First-principles data

An O atom (bonded to 4 Zn; 2.89 Å from the defect) at an O vacancy (charge 0; the missing O was bonded to 1 Ga and 2 Zn; nearest metals Zn at 1.6 Å, Ga at 1.7 Å, Zn at 1.8 Å, Zn at 2.7 Å and Zn at 3.3 Å) in amorphous InGaZnO4 (a-InGaZnO4) was studied in LAK on r2SCAN geometries (remark: such values missed their lab check; a learned potential made the glass), where its nuclear quadrupole coupling constant C_Q of ¹⁷O equals -1.43 MHz.